First-principles data

Crystal; Case; Method; Remark; Result
amorphous In-Ga-Zn-O (In:Ga:Zn = 2:1:3); "O atom (neighbours Ga at 1.91 Å (which has 4 O), Zn at 1.96 Å (4 O), Zn at 2.04 Å (4 O), Zn at 2.07 Å (4 O); 2.21 Å from the defect) at an O vacancy (charge +2; the missing O was bonded to 2 Ga and 2 Zn; nearest metals Ga at 2.1 Å, Zn at 2.2 Å, Zn at 2.4 Å, Ga at 2.4 Å and Zn at 3.2 Å)"; DFT-r2SCAN; "not checked against measurements; a learned potential made the glass; without the cell's charged background, about 0.2 eV higher per unit of positive charge; with the core hole its sign may differ"; "O 1s XPS binding energy shift (initial-state approximation) referenced to the mean of all O sites in the defect-free film 0.45 eV; initial-state O 1s core-level shift (CLS) from the same atom's binding energy in the pristine structure 0.76 eV"
the aqueous cleavage of the Si-O bond of Si(C6H5)(OH)2-OSiH3 (a cluster model of a low-k film or a silane's monolayer) by F⁻; 3 further explicit waters, etchant at 1 mol/L, associative path; ωB97M-V/SMD//B3LYP-D4; this method missed its lab check; "in vacuo electronic energy contribution to the free energy of activation at 25 °C -99.5 kJ/mol; continuum solvation contribution to the Gibbs energy of activation at 25 °C 74.5 kJ/mol; ΔZPE term of the free-energy barrier ΔG‡ at 25 °C 16.2 kJ/mol; thermal enthalpy correction to ΔG‡ (excluding ZPE) at 25 °C -6.4 kJ/mol; entropy correction (-TΔS) to the Gibbs activation energy at 25 °C 72.9 kJ/mol"
silicon (100) surface in the 2×1 reconstruction with one hydrogen atom bonded to each dimer atom; "surface Si atom (bonded to H and 2 Si, and to F of the adsorbate; 0.1 Å above the adsorbate-free surface's top heavy atom) beside adsorbed atomic F, adsorbed at an areal density of 0.85/nm²"; PBEsol ΔSCF on r2SCAN+rVV10 geometries; "its lab check passed, but had no case like this; a bond of the surface opens"; "binding energy E_b of the silicon 2p3/2 level with respect to the vacuum level of the surface without adsorbates (calibrated to one measured line) 105.17 eV; Si 2p3/2 chemical shift referenced to the substrate's own Si 2p3/2 line 1.18 eV"
aqueous H₂F₃⁻ scission of the Si-O bond of Si(OH)₂-O within the cyclic cluster Si(OH)₂O(SiH₂O)₄, a SiO₂ model; 3 additional explicit water molecules, 1 M etchant, associative mechanism; LC-ωPBE-D3(BJ)/SMD//B3LYP-D4; "this method missed its lab check; the change with temperature is unreliable"; lg(k/s⁻¹) per bond from Eyring theory at 80 °C and c(etchant) = 1 mol/L 4.3